DFT results

Crystal, Symmetry, Theory, Result
SbSe4Y5, Immm, r²SCAN+rVV10, normalized first moment of the occupied Se 4p projected density of states about EF -5.22 eV
AsBa2GaSb, P2_1/m, r²SCAN+rVV10, normalized first moment of the occupied As 4p projected density of states about EF -2.12 eV
Ir2SnTe6, C2/m, r²SCAN+rVV10, normalized first moment of the occupied Te 5s projected density of states about EF -11.86 eV; Te 5p orbital occupancy per atom 4.1; normalized first moment of the occupied Te 5p projected density of states about EF -3.62 eV
Mn2Sb2Yb, P-3m1, r²SCAN+rVV10, normalized first moment of the occupied Sb 5s projected density of states about EF -10.16 eV; Sb 5p orbital occupancy per atom 4.2; normalized first moment of the occupied Sb 5p projected density of states about EF -3.23 eV
Ni2P2U, I4/mmm, r2SCAN, normalized first moment of the occupied P 3p projected density of states about EF -4.97 eV
CHfInTi, P-6m2, r2SCAN, normalized first moment of the occupied In 5p projected density of states about EF -2.66 eV; C 2p orbital occupancy per atom 3.3; normalized first moment of the occupied C 2p projected density of states about EF -3.53 eV
La3Sb2Se, Immm, r²SCAN+rVV10, normalized first moment of the occupied Sb 5p projected density of states about EF -2.38 eV; Se 4p orbital occupancy per atom 4.6; normalized first moment of the occupied Se 4p projected density of states about EF -4.11 eV
SrLa3Co8P8, P4/mmm, r2SCAN, normalized first moment of the occupied P 3p projected density of states about EF -4.43 eV
Ba3GaAs, C2/m, r²SCAN+rVV10, normalized first moment of the occupied As 4s projected density of states about EF -9.81 eV; As 4p orbital occupancy per atom 4.9; normalized first moment of the occupied As 4p projected density of states about EF -1.90 eV
AmP3Zn3, Cmcm, r2SCAN, normalized first moment of the occupied P 3p projected density of states about EF -2.73 eV
CuInZrTe2Se, Cmcm, r²SCAN+rVV10, normalized first moment of the occupied Se 4p projected density of states about EF -3.97 eV
Ge4SSeTe2, Fmm2, r²SCAN+rVV10, normalized first moment of the occupied Te 5p projected density of states about EF -3.68 eV; Se 4p orbital occupancy per atom 4.3; normalized first moment of the occupied Se 4p projected density of states about EF -3.57 eV; S 3p orbital occupancy per atom 4.5; normalized first moment of the occupied S 3p projected density of states about EF -3.80 eV